According to PBEsol+DMFT, Pd₂Co₂Fe (P-1) has a maximum dynamically screened moment of a d shell in the paramagnetic state of 2.548 Bohr magnetons and a largest instantaneous d-electron local moment of 2.784 Bohr magnetons. At the PBEsol+DMFT level, SrNi2Si2N (I4/mmm) shows a maximum dynamically screened moment of a d shell in the paramagnetic state of 0.049 Bohr magnetons, a largest instantaneous d-electron local moment of 0.974 Bohr magnetons and a quasiparticle mass enhancement of 1.163. At the PBEsol+DMFT level, Al₂GaIn₃Mn₆ (Cm) shows a maximum dynamically screened moment of a d shell in the paramagnetic state of 3.255 Bohr magnetons and a largest instantaneous d-electron local moment of 3.457 Bohr magnetons. At the PBEsol+DMFT level, the (111) surface of Fe2Rh6B (Fm-3m) (8.9 Å film) shows a maximum dynamically screened moment of a d shell in the paramagnetic state of 2.970 Bohr magnetons and a largest instantaneous d-electron local moment of 3.095 Bohr magnetons. At the PBEsol+DMFT level, the point defect O(F) (site 2 of 2) in MnAg₂F₆ (C2/m) (16.7% O substitution) shows a maximum dynamically screened moment of a d shell in the paramagnetic state of 2.690 Bohr magnetons and a largest instantaneous d-electron local moment of 2.921 Bohr magnetons. According to PBEsol+DMFT, the point defect Mg(Sn) in SnZn₂Ru₄Ge (P4/mmm) (1/4 substitution) has a maximum dynamically screened moment of a d shell in the paramagnetic state of 0.210 Bohr magnetons and a largest instantaneous d-electron local moment of 1.444 Bohr magnetons. At the PBEsol+DMFT level, a (110)-cut slab of V₂Ti (approx. thickness 9 Å, Hf instead of the outermost Ti) shows a maximum dynamically screened moment of a d shell in the paramagnetic state of 0.409 Bohr magnetons, a largest instantaneous d-electron local moment of 1.988 Bohr magnetons and a quasiparticle mass enhancement of 1.291. According to PBEsol+DMFT, RuCo2NiRh2Al6 (Pmm2) has a maximum dynamically screened moment of a d shell in the paramagnetic state of 0.162 Bohr magnetons, a largest instantaneous d-electron local moment of 1.356 Bohr magnetons and a quasiparticle mass enhancement of 1.254.